At the DFT-r2SCAN level, the (120) orthorhombic Sc2Si4Ti3 surface (Pnma) shows an electron work function of 4.0 eV. At the DFT-r2SCAN level, the (116) tetragonal InSnZr surface (I41/amd) shows an electron work function of 4.1 eV. According to DFT-r2SCAN, the (110) tetragonal Al4Co5Si surface (P4/mmm) has an electron work function of 5.0 eV. According to DFT-r2SCAN, the (010) orthorhombic Ge5Ir3Sm2 surface (Ibam) has an electron work function of 4.0 eV. At the DFT-r2SCAN level, the (103) surface of NdCo2Ga5 (Immm) (no spin) shows an electron work function of 4.2 eV. According to DFT-r2SCAN, the (411) tetragonal Cu8Rh surface (I4/mmm) has an electron work function of 4.7 eV. At the DFT-r2SCAN level, the (221) surface of NaCuSe2 (Cccm) shows an electron work function of 4.2 eV. At the DFT-r2SCAN level, the (210) cubic SnTaTi2 surface (Fm-3m) shows an electron work function of 3.8 eV.